An O atom (bonded to 1 In and 3 Zn; 2.92 Å from the defect) at an O vacancy with one H 2.6 Å away (charge -1; as H on metal; the missing O was bonded to 2 In and 2 Zn; the metals nearest to the vacant site are In at 1.6 Å, In at 1.9 Å, Zn at 2.6 Å, Zn at 2.7 Å and Zn at 2.9 Å) in a-InGaZnO (In:Ga:Zn = 5:1:6) was studied in LAK on r2SCAN geometries (remark: such values missed their lab check; a learned potential made the glass; it may ionize in a larger cell; metals trap two of the electrons, and in HSE06 such forms are almost never as stable as charge +1), where its ¹⁷O quadrupole coupling constant (C_Q) equals -1.67 MHz. Within LAK on r2SCAN geometries, an O atom (bonded to 1 Ga and 2 Zn at 1.81 to 2.02 Å) in Ga-Zn-O in the amorphous phase (Ga:Zn at. ratio 2:1) (defect-free, melt-quenched sample 4) (remark: such values missed their lab check; a learned potential made the glass) is found to have a ¹⁷O quadrupole coupling constant (C_Q) of 4.92 MHz. Within HSE06 on r2SCAN geometries, an O atom (bonded to 2 Ga and 2 Zn; 3.71 Å from the defect) at an O vacancy holding two H (charge +2; as one H on metal and a hydroxyl; the missing O was bonded to 2 Ga and 1 Zn; nearest metals Zn at 1.7 Å, Ga at 1.8 Å, Ga at 3.0 Å, Ga at 3.1 Å and Ga at 3.6 Å) in Ga-Zn-O in the amorphous phase (Ga:Zn at. ratio 1:1) (remark: such values missed their lab check; a learned potential made the glass; includes a lasting rearrangement of the glass) is found to have a ¹⁷O quadrupole coupling constant (C_Q) of 2.93 MHz. Within r²SCAN, an O atom (bonded to 3 Ga; to 1 In and 2 Ga without the defect; 2.60 Å from the defect) at an O vacancy with two H 3.5 and 4.1 Å away (charge 0; as two H on metals; the missing O was bonded to 1 In and 2 Ga; the metals nearest to the vacant site are Ga at 2.0 Å, In at 2.0 Å, Ga at 2.3 Å, In at 3.0 Å and In at 3.5 Å) in In-Ga-O in the amorphous phase (In:Ga at. ratio 1:2) (remark: such values missed their lab check; a learned potential made the glass) is found to have a ¹⁷O quadrupole coupling constant (C_Q) of 4.40 MHz and a η (EFG) of 0.61.